Ta7Hg2C6 [P-3m1, No. 164] (ISPIN = 1) was studied in r²SCAN, where its energy of formation equals -0.55 eV per atom.
K8Ba8BiNb7S32 [Pm, No. 6] was studied in HSEsol, where its energy of formation equals -1.51 eV per atom.
Within r²SCAN, HfZr4Ge3 [I4/mcm, No. 140] is found to have a mean energy of a set of vacancies of 2.27 eV.
Within r²SCAN+rVV10, the (130) surface of Sr4GeTe2 [Cc, No. 9] (remark: may be polar) is found to have a surface energy of 0.68 J/m².
Within r²SCAN, Rb2PbO3 [Pnma, No. 62] is found to have a net moment of 0.00 μB per atom.
Within r²SCAN, the (121) surface of PbSi9O20 [I-4, No. 82] (remark: perhaps lowered by a distortion) is found to have a surface energy of 1.36 J/m².
Within r²SCAN+rVV10, Y2W5O2 [I4/mmm, No. 139] is found to have a shear modulus of 130 GPa and a Young's modulus of 329 GPa.
Within r²SCAN, WSe [P63/m, No. 176] is found to have an energy of formation of -0.29 eV per atom.
Ba3ScPt2Zn2O3 [P4/nmm, No. 129] was studied in r²SCAN, where its density equals 7.49 g/cm³, its energy above competing phases equals 99 meV/atom, its cohesive energy equals 4.93 eV/atom and its states at Fermi level equals 0.24 per eV per atom.
Within r²SCAN, CsTa3Te2S4 [Amm2, No. 38] is found to have an energy of formation of -1.12 eV per atom.
Within PBEsol, V16Cd8C11 [R-3m, No. 166] is found to have a bulk modulus of 164 GPa.
In experiments on Al2SiO5 (P-1), the bulk modulus is 190 GPa (kyanite, with K' = 4). kyanite (Al2SiO5) was studied in r²SCAN, where its bulk modulus equals 191 GPa.
The (100) surface of CeThZr4N8 [Amm2] was studied in r²SCAN, where its surface energy equals 1.34 J/m².
The (100) surface of Cu2IrO5 [C2/c] was studied in r²SCAN, where its surface energy equals 0.76 J/m².
Hf3AlBiN2 [Pmma] was studied in r²SCAN, where its net moment equals 0.00 μB per atom.
Ti2Fe2CoGa [P-3m1] was studied in r²SCAN, where its calculated band gap equals 0.43 eV.
Interstitial H in NaAuIn3Pb [Cmcm] was studied in r²SCAN, where its binding energy of one added H atom equals -0.73 eV, its volume that one added H atom takes up equals 10.1 Å³ and its change of the cell's net moment with one H atom added equals 0.00 μB.
AgS2 [P21/c, No. 14] was studied in r²SCAN+rVV10, where its density equals 4.63 g/cm³, its energy above competing phases equals 130 meV/atom and its cohesive energy equals 3.07 eV/atom.
Within r²SCAN, Sc5Ta2N8 [Immm, No. 71] is found to have a bulk modulus of 214 GPa.
Within r²SCAN, Li7Au2 [P-3m1, No. 164] is found to have a shear modulus of 7 GPa and a Young's modulus of 21 GPa.
Pb12Ti11RuO35F [Fmm2] was studied in r²SCAN, where its volume equals 13.0 Å³ per atom.
Within G0W0 with spin-orbit coupling, HgZnSi2As4 [I-4, No. 82] is found to have a calculated band gap of 1.46 eV.
Ca7Cu8NiO16 [Amm2, No. 38] was studied in r²SCAN+U, where its volume equals 11.7 Å³ per atom.
Within r²SCAN, Ti5C4O2 [R-3m, No. 166] is found to have an energy of formation of -1.55 eV per atom.